Cs2SbICl6 in Fm-3m | r²SCAN+rVV10 | total magnetic moment per atom: 0.00 Bohr magnetons per atom
KAsF6 in Fm-3m | PBE0 | calculated minimum vertical gap between the valence and conduction bands: 9.23 eV | theoretical density: 2.22 g/cm3 | energy relative to competing phases: -234 meV per atom